First-principles data

Task: estimate the RPBE//r2SCAN+rVV10 result for the reaction O-H* + CrCp2 → O-Cr(C5H5)* + CpH (first ligand exchange) on α-cristobalite SiO2(101) surface with a single-silanol density of 4.9 nm⁻² (1.63 nm² surface cell) (remark: not checked against measurements).
Answer: adsorption energy before reaction (negative if bound) 0.22 eV, energy of reaction between isolated reactants and isolated products 0.92 eV, overall reaction energy at the best site found, separated reactants to separated products 0.57 eV, energy of the adsorbed products relative to the separated reactants, before desorption 0.71 eV and desorption energy of the gaseous product 0.21 eV